| compound | space group | theory | formation energy per atom [eV atom⁻¹] |
|---|---|---|---|
| Rb5AgSOTe | P4mm, No. 99 | r²SCAN | -1.07 |
| Zr-Au-Zn compound ZrAu4Zn3 | P4/mmm, No. 123 | PBEsol | -0.32 |
| copper nickel antimonide CuNiSb2 | P-3m1, No. 164 | PBEsol | -0.17 |
| Ni5SiAs | P4/mmm, No. 123 | BEEF-vdW | -0.33 |
| Mo-Rh compound MoRh2 | Cmcm, No. 63 | PBEsol | -0.24 |
| W-Mo-Rh-Ru compound WMoRhRu | Pmmm, No. 47 | GAM | -0.01 |
| MgSnTe2 | R-3m | r²SCAN+rVV10 | -0.61 |
| Mg-La-Au-Zn compound MgLaAu2Zn2 | P-3m1, No. 164 | PBEsol | -0.55 |
| Sc2PO | R-3m, No. 166 | SCAN | -2.31 |
| Ca5S4Se | I4/mmm, No. 139 | SG4 | -2.08 |
| In3Ga4SbAs6 | Cm, No. 8 | PBEsol | -0.21 |
| Y2GeBrCl | C2/m, No. 12 | HSE06+D3(BJ) | -1.86 |